First-principles data

PBE predicts that InGaTe2 in I222 (+1.5% uniaxial strain along [100]) has an average volume per atom of 31.1 Å3/atom.